First-principles data

alpha-MoMnO$_4$ by BLYP (remark: in its own antiferromagnetic order) → net spin moment 0.00 μ_B/atom
CeTe$_3$ in Cmcm by RPBE (remark: it relaxed far from the starting structure; in its own antiferromagnetic order) → net spin moment 0.00 μ_B/atom